DFT results

| Formula | Space group | System | Functional | Remark | Result |
|---|---|---|---|---|---|
| monoclinic CsNaMgO₂ | C2/c | - | PBEsol | - | bulk modulus B 52 GPa |
| RbScTe2 | P63/mmc | +0.8% biaxial strain in the (0001) plane | PBEsol | without LO-TO splitting | highest optical phonon frequency at Γ 238 cm^-1 |